DFT results

DFT-r2SCAN predicts that hexagonal Ti6CuGa2 (P-62m) has a density of states at the Fermi level of 0.67 per eV per atom.
DFT-r2SCAN predicts that tetragonal Ca2PdAg (P4/mmm) has a density of states at the Fermi level of 0.41 per eV per atom.
DFT-r2SCAN predicts that tetragonal La2ZnGa4Al3 (P-4m2) has a density of states at the Fermi level of 0.28 per eV per atom.
r2SCAN+rVV10 predicts that trigonal Y3Se2 (P-3m1) has a density of states at the Fermi level of 0.60 per eV per atom.
DFT-r2SCAN gives cubic Y4Fe7Ge6 (Im-3m) a density of states at the Fermi level of 0.57 per eV per atom.
DFT-r2SCAN gives rhombohedral Mn2AuC (R-3m) a density of states at the Fermi level of 0.32 per eV per atom.
DFT-r2SCAN predicts that Mn6Ni16As7 (Fm-3m) has a density of states at the Fermi level of 0.42 per eV per atom.
DFT-r2SCAN gives cubic BaScMg4 (F-43m) a density of states at the Fermi level of 0.68 per eV per atom.
DFT-r2SCAN gives Heusler TmAu2In (Fm-3m) a density of states at the Fermi level of 0.39 per eV per atom.
DFT-r2SCAN predicts that MgCd (Pmma) has a density of states at the Fermi level of 0.27 per eV per atom.
DFT-r2SCAN predicts that LaMg2Ga6 (Immm) has a density of states at the Fermi level of 0.31 per eV per atom.
DFT-r2SCAN gives orthorhombic Rh2Pt3Cu3 (Immm) a density of states at the Fermi level of 0.62 per eV per atom.